HSE06 hybrid DFT predicts that cubic C2 N4 Si1 (Pn-3m) (biaxially strained by +2% in the (001) plane) has an atomic volume of 20.8 Å³/atom. r²SCAN+D3(BJ) gives triclinic C₂H₆N₁₀S₂ (P-1) (at p = 3 GPa) an atomic volume of 9.4 Å³/atom. r2SCAN meta-GGA predicts that orthorhombic Fe1 Nb8 (Fmmm) has an atomic volume of 17.1 Å³/atom. DFT (PBEsol) gives monoclinic Bi6 Se5 (C2/m) an atomic volume of 27.9 Å³/atom. MACE-MPA-0 (machine-learned potential) gives monoclinic Ba1 Bi1 Cu1 S3 (P2₁/m) (+1.5% axial strain in the [010] direction) an atomic volume of 26.2 Å³/atom. DFT (PBEsol) gives monoclinic digallium pentatelluride (Ga₂Te₅) (C2/m) an atomic volume of 29.2 Å³/atom. r2SCAN meta-GGA predicts that tetragonal As2 N2 Ni1 Sn1 Th2 (P-4m2) has an atomic volume of 19.1 Å³/atom. MACE-MPA-0 (machine-learned potential) predicts that hexagonal Cu3 V1 (P6₃/mmc) (remark: not the ground state) has an atomic volume of 12.7 Å³/atom. DFT (PBEsol) predicts that chalcopyrite cadmium silicon phosphide (biaxially strained by +0.75% in the (001) plane) has an atomic volume of 21.1 Å³/atom. DFT (PBEsol) predicts that orthorhombic B1 Ca1 F5 (Pmn2₁) has an atomic volume of 10.7 Å³/atom. r²SCAN+rVV10 predicts that monoclinic C4 Mn1 N1 S5 (C2/c) (at p = 4 GPa) has an atomic volume of 17.7 Å³/atom. SevenNet-l3i5 (machine-learned potential) predicts that trigonal Br6 Cd1 Cr1 Tl1 (P312) has an atomic volume of 34.4 Å³/atom. DFT (PBEsol) predicts that Ca4FeNi2C5 (C2/m) (+1.5% biaxial strain in the (001) plane) (remark: not the ground state) has an atomic volume of 15.5 Å³/atom. r2SCAN meta-GGA predicts that Cu5Sn (Cmmm) has an atomic volume of 13.2 Å³/atom. rVV10 gives monoclinic C₆H₄Br₂O₂Te (Pc) an atomic volume of 14.3 Å³/atom. DFT (PBEsol) predicts that monoclinic Au6 Co1 Mn1 Pt1 (Cm) has an atomic volume of 15.8 Å³/atom. PET-OMat-S (machine-learned potential) predicts that orthorhombic O10 P1 Sb2 Ta1 (Fmmm) (at p = 8 GPa) has an atomic volume of 11.1 Å³/atom. MS0 gives rhombohedral Ca2 Ni3 P1 (R-3m) an atomic volume of 15.1 Å³/atom. PET-OMAD-S (machine-learned potential) predicts that rhombohedral As2 In5 P2 Sb1 (R3m) has an atomic volume of 28.2 Å³/atom. HSE06 hybrid DFT predicts that tetragonal Ca2 Cs1 K1 P2 (P4mm) has an atomic volume of 33.4 Å³/atom. r2SCAN meta-GGA predicts that ZnIn5 (Cmmm) has an atomic volume of 24.4 Å³/atom. HSE06 hybrid DFT gives tetragonal Al1 Ca1 In1 Se4 (I-4) (biaxially strained by -1% in the (100) plane) an atomic volume of 29.5 Å³/atom. r²SCAN+D3(BJ) predicts that monoclinic C₂H₃AgClN (P2₁/m) has an atomic volume of 13.0 Å³/atom. MACE-MPA-0 (machine-learned potential) predicts that tetragonal Cu2 Ir4 Ti1 Zr1 (P4/mmm) (biaxially strained by -1% in the (100) plane) has an atomic volume of 14.5 Å³/atom. DFT (PBEsol) gives tetragonal Al2 Co1 Fe1 Ir2 Ta2 (P-4m2) an atomic volume of 14.0 Å³/atom. TM gives tetragonal Co1 Ni1 P1 (P4/nmm) an atomic volume of 10.5 Å³/atom. PET-OMat-S (machine-learned potential) predicts that orthorhombic I4 K2 Pb1 (Imma) has an atomic volume of 44.9 Å³/atom. MACE-MPA-0 (machine-learned potential) gives orthorhombic Cu2 Ir1 Ni2 (Imm2) an atomic volume of 12.1 Å³/atom. DFT (PBEsol) gives CaLa2O4 (Fd-3m) an atomic volume of 18.2 Å³/atom. MACE-MPA-0 (machine-learned potential) gives rhombohedral cadmium hafnate (CdHfO₃) (R3) (R3 chemical order, 88% hetero-pairs) an atomic volume of 13.3 Å³/atom. DFT (PBEsol) gives CuAgAl2Te4 (Aem2) an atomic volume of 28.5 Å³/atom. DFT-LDA predicts that hexagonal Cu2 Mg3 Pt1 Y3 (P-62m) (at p = 2 GPa) has an atomic volume of 19.6 Å³/atom.